Pt(111), with a quarter layer of O in fcc hollows (2×2), surface Pt atom (bonded to 9 Pt, and to C of the adsorbate; 1.0 Å below the adsorbate-free surface's top heavy atom; one of 2 alike) beside the adsorbed product of the step Pt(MeCp)Me3 → C9H15Pt* + H* (Pt(MeCp)Me3 dissociates at a C-H bond of the ring's methyl), coverage 0.94 per nm²
functional: PBEsol ΔSCF on r2SCAN+rVV10 geometries
remark: its lab check passed, but had no case like this; the program warned about the relaxation's electronic state; the product may have lower forms
E_B(Pt 4f7/2) (E_F = 0, calibrated to one experimental line): 71.16 eV
Pt 4f7/2 binding energy shift relative to the substrate peak: 0.10 eV

wurtzite ZnO, clean (10-10) surface, ordered monolayer of the carboxylic acid C7H6O2 (R-COOH → RCOO* + H*, R = phenyl, H* on a surface anion), 2-molecule cell, 3.98 molecules/nm²
functional: rev-vdW-DF2
remark: this kind of calculation missed its lab check
monolayer thickness (top atom of the uncoated surface to top atom of the molecules, excluding H): 6.0 Å

Zn atom inserted into amorphous Ru72B28, relaxed from the largest voids, site-averaged
functional: RPBE on r2SCAN geometries
remark: not checked against measurements; a learned potential made the glass; some hops end in hardly any well
saddle-point solution energy of the lowest-barrier hop vs. bulk Zn: 2.22 eV

O vacancy near the amorphous HfO2/amorphous Al2O3 interface, 5.0 Å into the amorphous Al2O3 from interface 1, total charge +2, reaction: H in the O vacancy + H on a nearby anion → the vacancy + H2
functional: HISS + transition-state theory with a kT/h prefactor
remark: one path at one site in one model; the vacancy has moved by the end; not checked against measurements
log10 of the ZPE-corrected reverse rate constant in s⁻¹ at 125 °C: 9.4
log10 of the ZPE-corrected reverse rate constant in s⁻¹ at 400 °C: 11.1

alpha-alumina, defect pair of a Cu interstitial defect and N at the O position, charge +3, spin 3/2, about C1 symmetry, nucleus: N with 1 Cu at 1.93 Å and 4 Al at 1.96 to 2.27 Å, part of the defect and with the most spin
functional: r2SCAN on HSE06 geometries
site spin magnetisation (Voronoi-cell integration): 1.009 electrons

InMe3 adsorbed on amorphous Ta2O5 with 4.7 OH per nm², adsorbed as the whole molecule, 0.79 per square nanometre
functional: ωB97M-V//r2SCAN+rVV10
remark: not checked against measurements; partly dissociated, with a bond stretched by over 18%; distant slab atoms move, so it may depend on the cell's size; one small patch, and a learned potential made the glass; the surface is metastable, as it has a lower form
binding energy to the surface (negative if bound): -1.29 eV

wurtzite AlN (space group P63mc), Sc on Al's site next to a vacancy of Al, charge 0, spin 3/2, about Cs symmetry, nucleus: Al with 4 N at 1.87 to 1.89 Å, 1.87 Å from the atom with the most spin, mean of 2 alike, the lower in isotropic coupling's size of 2 such
functional: r2SCAN on HSE06 geometries
²⁷Al quadrupolar coupling constant: -2.56 MHz
site spin magnetisation (Voronoi-cell integration): -0.002 electrons

β-Si3N4(10-10) with 4.5 NH2 and 4.5 NH per nm², etch step (*N)3Si(NH2) + HF(g) → (*N)2SiF(NH2) + *NH (HF breaking the Si-N back bond), 1.32 nm² cell
functional: RPBE//r2SCAN+rVV10
remark: r2SCAN+rVV10 missed its lab check on barriers; a higher saddle may lie on the way
energy barrier from the adsorbed reactants to the transition state: 1.67 eV
transition-state energy minus the sum of the isolated reactant energies: 1.17 eV
backward activation energy E_a,b: 1.35 eV

RhCl3···HBr precursor complex on the gas-phase oxidative-addition pathway to RhHBrCl3, singlet spin state
functional: ωB97X-D3(BJ)
Br–H distance (bond broken in the reaction): 1.43 Å
Mayer bond order of the reaction's scissile Br–H bond: 0.93
r(Rh–Br) for the bond made in the reaction: 2.59 Å
Rh-Br Mayer bond order (bond formed by the reaction): 0.45
r(Rh–H) for the bond made in the reaction: 2.96 Å
Rh-H Mayer bond order (bond formed by the reaction): 0.00

MoO2Cl2 on the fluorinated (111) surface of bixbyite In2O3 carrying 10.1 F atoms per nm², adsorbed as the whole molecule, 0.56 per square nanometre
functional: ωB97M-V//r2SCAN+rVV10
remark: not checked against measurements; one of several forms of this termination; at best metastable, as a reacted form is lower in r2SCAN+rVV10
binding energy to the surface (negative if bound): -1.68 eV

a-SiC:H (42 at.% H, Si40C44H60), reaction Si-H + CH3OH → Si-OCH3 + H2 of one molecule with one Si-H bond, at one 1.48 Å bond picked as typical, with the attacked Si bonded to 1 H and 3 C, and the leaving H to 1 Si, with the molecule beside it, before it reacts
functional: r2SCAN+rVV10
remark: the glass is a bond-switching model
Bader atomic charge Q of the attacked silicon centre: 2.72 e
AIM charge on the departing hydrogen atom: -0.67 e
Bader charge of the molecule-derived O: -1.19 e
Bader charge on the transferred H atom: 0.61 e

amorphous InGaZnO4 of low density (5.53 g/cm³), Ga atom (neighbours O at 1.87, 1.92, 1.96 and 2.01 Å; nearest metal Zn at 2.76 Å; 2.02 Å from the defect) with the most spin in its sphere at an O vacancy with one H 2.6 Å away (charge 0; as H on metal; the missing O was bonded to 1 Ga and 3 Zn; the metals nearest to the vacant site are Ga at 2.0 Å, Zn at 2.3 Å, Zn at 2.6 Å, Zn at 2.8 Å and Zn at 3.3 Å)
functional: LAK on r2SCAN geometries
remark: a learned potential made the glass; the structure isn't a minimum in HSE06; it may ionize in a larger cell; this form is never the stable one in HSE06
local s spin magnetization inside the PAW sphere: 0.072 electrons
p-projected spin density integrated over the atomic PAW sphere: 0.055 electrons
d-projected spin population within the atomic PAW sphere: 0.007 electrons

reaction Cu(hfac)(cod)* → Cu(cyclo[CCH2CH2CHCHCH2CH2CH])(hfac)* + H* on Al-terminated θ-CuAl2(001) precovered with 13.7 H per nm², 1.83 nm² cell, cod: 1,5-cyclooctadiene, hfac: hexafluoroacetylacetonate
functional: RPBE//rev-vdW-DF2
remark: the barrier may be too high, as the path starts above the reactants' lowest state; the surface itself rearranges; the layer rearranges into a higher form than its reference, and a lower one may exist; may include a further rebuilding of the surface; a lower path, on which other bonds change too, may exist; it binds differently on the clean surface
difference in gas-referenced transition-state energy between the covered and clean surfaces (covered − clean): 1.93 eV

a-SiO2 surface at a coverage of 4.1 OH/nm², band of the bend of OH bonded to Si (the higher in wavenumber of 2 such; one mode per cell) at the reacting site after the step O-H* + SiMe3Cl → O-SiMe3* + HCl, 1.5 nm² surface cell
functional: rev-vdW-DF2
remark: not checked against measurements; one small patch, and a learned potential made the glass; the product may have lower forms
infrared intensity I_⊥ (per cell, field perpendicular to the surface plane): 31 km/mol

a-InGaZnO (In:Ga:Zn = 2:1:2), O atom (of a hydroxyl; neighbours Ga at 1.96 Å (which has 5 O), In at 2.26 Å (6 O), In at 2.26 Å (6 O); H at 1.004 Å; 1.0 Å from the defect) at interstitial H (charge +1; as a hydroxyl; nearest metals Ga at 2.5 Å, Ga at 2.5 Å, Zn at 2.6 Å, In at 2.7 Å and In at 2.7 Å)
functional: r²SCAN
remark: such values missed their lab check; a learned potential made the glass; includes a lasting rearrangement of the glass
¹⁷O quadrupolar coupling constant C_Q: -3.69 MHz
quadrupolar asymmetry parameter η_Q: 0.55

homogeneous gas reaction in which MoO2Br2 and GeH4 swap ligands to yield MoH(O)2Br and GeH3Br
functional: PBE0-D3(BJ)//ωB97X-D3(BJ)
remark: not checked against measurements
activation enthalpy at 298 K relative to the separated reactants on the singlet surface: 110.6 kJ/mol